First-principles data

| Formula | Theory | Closest Ni separation at the diffusion saddle point (lowest-barrier hop) [Å] | Δz from the clean surface's topmost atom, at the saddle point of the hop with the lowest activation energy [Å] | Bader charge at the saddle point of the lowest-barrier hop [e] | Adatom spin moment magnitude (Hirshfeld) at the lowest-barrier hopping saddle point [μB] |
|---|---|---|---|---|---|
| lone Co ad-atom on Ni(100) | RPBE | 2.22 | 1.72 | 0.17 | 2.23 |